We ran r2SCAN+rVV10 on a Hf atom (bonded to 4 N, and to O of the surface) of intact adsorbed Hf(NEtMe)4 on amorphous Al2O3 with 7.2 OH per nm² (coverage 0.45 per nm²) (remark: one small patch, and a learned potential made the glass; the surface is metastable, as it has a lower form; at best metastable, as a reacted form is lower) and found that its shortest bond length Hf-N is 2.02 Å, its longest bond length Hf-N is 2.28 Å, its bond length Hf-O (to the surface) is 2.57 Å and its height above the adsorbate-free surface's top heavy atom is 1.2 Å.